Calculations on a neutral H interstitial in rhombohedral Sb2Se3 (R-3m) (35-atom cell, Se-rich) with PBE+D3 (remark: doubtful: it includes the strain energy of another functional's geometry) yield a formation enthalpy of 1.20 eV. Calculations on a neutral Zn-on-Mg antisite (site 1 of 2) in MgZn2O3 (P3m1) (36-atom cell, from the pure elements) with PBE+D3(BJ) (remark: doubtful: it includes the strain energy of another functional's geometry) yield a formation enthalpy of 2.56 eV. With MACE-MPA-0 (machine-learned potential), we obtain for a neutral Sb interstitial in SbFeSe3 (R3) (30-atom cell, from the pure elements) a formation enthalpy of 0.60 eV. Calculations on a neutral Ir monovacancy (V(Ir)) (site 2 of 2) in IrO2 (#65) (biaxially strained by +1% in the (110) plane, supercell of 24 atoms, oxygen-rich) with PBEsol yield a formation enthalpy of 0.83 eV.